Simulation summary

Crystal; Space group; Functional; Remark; E_mix (ref. HfTiAl2 and ZrTiAl2, both P4/mmm) [meV per atom]
monoclinic Al6Ti3Zr2Hf; C2/m; WC; doubtful: it includes the strain energy of another functional's geometry; 0.080